Compound  Space group  Functional  Result
Ag2PoAt  P-1  r2SCAN+rVV10  Ag–Po nearest-neighbor distance 2.85 Å; nearest-neighbour Ag–Ag distance 2.86 Å; Ag–At nearest-neighbor distance 2.93 Å
Y3Au2Zn  P4/mmm  r2SCAN  Y–Au nearest-neighbor distance 3.07 Å; Y–Zn nearest-neighbor distance 3.09 Å
Y2Pd2O5  #84  r2SCAN  Pd–O nearest-neighbor distance 2.01 Å; Y–O nearest-neighbor distance 2.23 Å
BaFeN3  #26  r2SCAN  nearest-neighbour N–N distance 1.17 Å; Fe–N nearest-neighbor distance 1.72 Å; Ba–N nearest-neighbor distance 2.94 Å
Y4Pt3Cu  #25  r2SCAN  Pt–Cu nearest-neighbor distance 2.71 Å; Y–Pt nearest-neighbor distance 2.85 Å
CsAgZnCl4  #11  r2SCAN+rVV10  Zn–Cl nearest-neighbor distance 2.23 Å; Ag–Cl nearest-neighbor distance 2.56 Å; Cs–Cl nearest-neighbor distance 3.33 Å
La4AsTe3  #65  r2SCAN+rVV10  La–As nearest-neighbor distance 3.04 Å; La–Te nearest-neighbor distance 3.20 Å
TaMnGe  Pnma  r2SCAN  Mn–Ge nearest-neighbor distance 2.42 Å; Ta–Ge nearest-neighbor distance 2.65 Å
RuAgZn  #129  r2SCAN  nearest-neighbour Ru–Ru distance 2.56 Å; Ru–Zn nearest-neighbor distance 2.67 Å; Ag–Zn nearest-neighbor distance 2.79 Å
C38H38O4  #2  r2SCAN+rVV10  H–O nearest-neighbor distance 0.98 Å; C–H nearest-neighbor distance 1.08 Å; nearest-neighbour C–C distance 1.38 Å; C–O nearest-neighbor distance 1.42 Å
Fr2NaEuCl6  #225  r2SCAN+rVV10  Eu–Cl nearest-neighbor distance 2.67 Å; Na–Cl nearest-neighbor distance 2.72 Å; Fr–Cl nearest-neighbor distance 3.81 Å
Ba6Ag2Ga  #69  r2SCAN+rVV10  Ba–Ga nearest-neighbor distance 3.45 Å; Ba–Ag nearest-neighbor distance 3.46 Å
YNiZn3  P21/m  r2SCAN  Ni–Zn nearest-neighbor distance 2.37 Å; Y–Ni nearest-neighbor distance 2.85 Å
Ti4SbPN2  P-6m2  r2SCAN  Ti–N nearest-neighbor distance 2.12 Å; Ti–P nearest-neighbor distance 2.51 Å; Ti–Sb nearest-neighbor distance 2.85 Å
ordered Rb0.5Na0.5Br  #166  r2SCAN+rVV10  Na–Br nearest-neighbor distance 3.02 Å; Rb–Br nearest-neighbor distance 3.36 Å
Mg14FeAlO16  #47  r2SCAN+U  Al–O nearest-neighbor distance 1.82 Å; Mg–O nearest-neighbor distance 2.00 Å; Fe–O nearest-neighbor distance 2.10 Å